With GGA-PBE, we obtain for Li3PSe2S2 [Fmm2] (m/n superlattice, m = 1, n = 1) (remark: doubtful) an electron effective mass of 1.09 m_e.
Calculations on Pd2Fe2CoPtNi2 [Pmmm] (m/n superlattice, m = 1, n = 1) with GGA-PBE yield an atomic volume of 13.0 Å³ per atom.
Calculations on NaAlS2 [P3m1] with SevenNet-l3i5 (machine-learned potential) yield a GH of 11.28 GPa, a Hill-averaged Young's modulus of 30.29 GPa, an elastic stiffness coefficient c11 of 53.71 GPa, an elastic stiffness coefficient c12 of 29.51 GPa, an elastic stiffness coefficient c13 of 17.18 GPa and an elastic stiffness coefficient c33 of 54.77 GPa.
Calculations on half-Heusler NiZnSb with LDA yield a D(E) averaged from about 0.4 eV below to about 0.4 eV above EF of 0.374 states/eV per atom.
With PET-OMAD-S (machine-learned potential), we obtain for Ga4P2AsSb [Cm] an atomic volume of 22.7 Å³ per atom.
Calculations on Ni4SiGe3 [Pm] with r²SCAN yield an atomic volume of 12.9 Å³ per atom.
With GGA-PBEsol, we obtain for Zn2SeTe [P-4m2] a harmonic mean of the directional hole effective masses of 0.188 m_e.
Calculations on Nb6IrAu [P-4m2] (m/n superlattice, m = 2, n = 2) with PET-MAD-S 1.6 (machine-learned potential) yield a formation enthalpy of -0.29 eV per atom.
Calculations on a 2D sheet of BiSbSe2Te (bilayer, one layer rotated by 180°, Se directly above Te) with HSEsol (remark: doubtful) yield an ionization energy of 5.65 eV.
Calculations on ZrSnSe2S2 [Cmmm] (m/n superlattice, m = 3, n = 3) with GGA-PBEsol yield a formation enthalpy of -0.78 eV per atom.
Calculations on RuCoZnGe [F-43m] with GGA-PBE yield a calculated E_gap of 0.00 eV.
Calculations on a sheet of InSe with r2SCAN+rVV10 yield an ionization energy of 6.27 eV.
With GGA-PBEsol, we obtain for ScNbRuFe [P4mm] a density ρ of 8.208 g cm⁻³, a ⟨dNN⟩ of 2.649 angstrom, a length of lattice vector a of 3.092 angstrom, a lattice parameter c of 6.240 angstrom and a mean interatomic distance between niobium and its 8 nearest neighbouring atoms of 2.636 angstrom.
Calculations on Sc2AlGaN4 [P4/mmm] (m/n superlattice, m = 2, n = 2) with GGA-PBE yield an atomic volume of 10.5 Å³ per atom.
Calculations on a 2D sheet of WSeTe (bilayer, 180° twist, Te above a hollow site) with optB86b-vdW (remark: doubtful) yield an ionization energy of 5.45 eV.
With PBEsol+U, we obtain for MnCrN2F2 [Cmm2] (m/n superlattice, m = 2, n = 2) a magnetic moment per atom of 0.83 Bohr magnetons per atom.